When rhombohedral Cd₁₅Sn₂Sr₂ in R-3m, no. 166 is calculated with r2SCAN, the highest vibration at Γ, without the longitudinal shift is 158 cm⁻¹, the lowest optical vibration is 30 cm⁻¹ and the frequency of Sr in step with its own copies is 92.6 cm⁻¹.
When orthorhombic Lu₂O₅Ti in Ama2, no. 40 is calculated with Boltzmann equation in the hybrid HSE06, the share of the lattice thermal conductivity that is tunnelling between modes at 300 K by the Boltzmann equation in HSE06 is 7.56 %, the ratio of the lattice thermal conductivity in HSE06 at 300 K in the best direction to that in the worst is 1.7, the lattice thermal conductivity in HSE06 at 300 K in the worst direction is 4.26 W/(m K), the mean width of the phonons, as a share of their frequency, in HSE06 at 300 K is 3.4 % and the mean lattice thermal conductivity at 300 K by the Boltzmann equation in HSE06 is 5.30 W/(m K).
We ran r2SCAN on tetragonal LaOPZn in P4/nmm, no. 129 and found that its electronic permittivity by r2SCAN is 8.22.
When AlSiCN in Pmn21 is calculated with optB86b-vdW, the net moment is 0.00 μB per atom.
When tetragonal NiO₆TeTi in P4₂nm, no. 102 is calculated with r2SCAN+U, the volume is 10.8 Å³ per atom.
We ran a fit to the RPA's screening (on r2SCAN's bands) on Sr2MgWO6 in I4/m and found that its inverse range of the screening is 1.45 Å⁻¹.
We ran r2SCAN+rVV10 on tetragonal TlInTe2 in I4/mcm and found that its lowest optical vibration at Γ is 22 cm⁻¹, its highest vibration at Γ, with the longitudinal shift is 189 cm⁻¹ and its largest principal static permittivity is 43.5.
We ran r2SCAN on monoclinic OY₄Zn₂ in C2/m, no. 12 (remark: the magnetic order is undecided) and found that its net moment is 0.26 μB per atom.
We ran HSE06 on Ca2TmSbO6 in R-3 (remark: 4f moments left out) and found that its net moment is 0.00 μB per atom.
When monoclinic O₉PrTa₃ in P2₁/m, no. 11 is calculated with r2SCAN, the density is 8.13 g/cm³ and the energy above competing phases is -7 meV/atom.
We ran HSE06 on tetragonal strontium selenate in I4₁/a, no. 88 and found that its calculated least direct gap is 6.00 eV.
When Sc4N3 in R-3m is calculated with r2SCAN, the shear modulus is 88 GPa and the Young's modulus is 220 GPa.
We ran HSE06 on orthorhombic calcium metagermanate perovskite and found that its calculated band gap is 3.91 eV.
When orthorhombic As₂In₂Rb₃ (017) in Immm, no. 71 is calculated with r2SCAN+rVV10, the work function is 2.52 eV.
When triclinic CaLa₄Mo₂O₁₂ in P-1, no. 2 is calculated with r2SCAN+U, the volume is 14.7 Å³ per atom.
We ran r2SCAN+rVV10 on the (112) surface of Cs3ReO4 in I-42m and found that its surface energy is 0.39 J/m².
We ran r2SCAN on K2MgS2 in Ibam and found that its volume is 27.6 Å³ per atom.
In experiments on ZrMo2O8 (phase not stated), the density is 3.9 g/cm³. When trigonal zirconium(IV) molybdate in P-31c, no. 163 is calculated with r2SCAN+rVV10, the density is 4.05 g/cm³, the energy above competing phases is 29 meV/atom and the cohesive energy is 6.24 eV/atom.
When Mg2GeSiN4 in Pmn21 is calculated with r2SCAN, the lattice thermal conductivity along a at 300 K by the Boltzmann equation in r2SCAN is 74.98 W/(m K), the lattice thermal conductivity along b at 300 K by the Boltzmann equation in r2SCAN is 44.98 W/(m K), the lattice thermal conductivity along c at 300 K by the Boltzmann equation in r2SCAN is 70.50 W/(m K), the free path beyond which half of the heat is carried at 300 K by the Boltzmann equation in r2SCAN is 250.5 nm, the mean lattice thermal conductivity with one isotope of each element at 300 K by the Boltzmann equation in r2SCAN is 68.80 W/(m K) and the share of the heat-carrying phonons' scattering that is by four-phonon collisions at 300 K by the Boltzmann equation in r2SCAN is 1.7 %.
When monoclinic Al₃InN₄ in Cm, no. 8 is calculated with TASK, the calculated excess of the least direct gap over the band gap in TASK is 0.00 eV.
We ran r2SCAN's bands fitted to HSE06's (with spin-orbit coupling) on BiGa2Se4 in P4/nnc and found that its band gap of the bands used, in HSE06 with spin-orbit coupling is 1.95 eV.
We ran HSE06 on orthorhombic calcium tantalum oxynitride in Pmc2₁, no. 26 and found that its volume is 12.3 Å³ per atom.
When orthorhombic CdNi₂Sc₆ (110) in Immm, no. 71 (without spin polarization) is calculated with r2SCAN, the surface energy is 1.26 J/m².
When tetragonal AgInS₄Zn₂ in I-42m, no. 121 is calculated with HSE06, the complexity factor of the electrons in HSE06 is 0.9, the electron mass in HSE06, in the lightest direction is 0.20 mₑ, the electron mass in HSE06, in the heaviest direction is 0.20 mₑ, the least vertical distance from the electrons' band to the next, near its edge, in HSE06 is 1.96 eV, the assured complexity factor of the electrons in HSE06 is 0.9 and the assured density-of-states mass of the electrons in HSE06 is 0.19 mₑ.